[r2SCAN on r2SCAN+rVV10 geometries] clean (110) surface of molybdenum, surface Mo atom (bonded to 10 Mo, and to Sn of the adsorbate; level with the adsorbate-free surface's top heavy atom) beside reacted SnCl4 (split into Sn (on Mo) and 4 × Cl (on Mo)), coverage 0.89 × 10¹⁴ cm⁻² (remark: other products may be lower): Bader charge on Mo in the ground state = -0.05 e, atoms-in-molecules (AIM) charge on Mo with the core vacancy present and its charge counted = -0.51 e